Calculated properties

With DFT-PBEsol, we obtain for Sr2Au2HfSe5 (C2/m) a density of 7.677 g/cm³, a mean distance to the nearest neighbour of 2.678 Å, a lattice constant a of 13.38 Å, a lattice constant b of 4.080 Å, a lattice constant c of 10.04 Å and a β of the conventional cell of 115.6 °.
Calculations on CdO6SnTe (No. 149) (same cell size and shape as CdGeTeO6) with SevenNet-l3i5 (machine-learned potential) yield a lowest optical phonon at the zone centre (negative if imaginary) of 94.35 cm⁻¹.
Calculations on CuMgO2 (No. 67) with r2SCAN+D3(BJ) yield a volume of 9.2 Å³ per atom.
Calculations on TiMo3Ga2C2 (P3m1) with DFT-PBEsol yield a density of states within about 0.2 eV of the Fermi level of 0.447 states/eV per atom, a shear modulus (Hill average) of 114.6 GPa, a Young's modulus (Hill average) of 287.7 GPa, an elastic constant C11 of 326.6 GPa, an elastic constant C12 of 96.60 GPa and an elastic constant C13 of 151.9 GPa.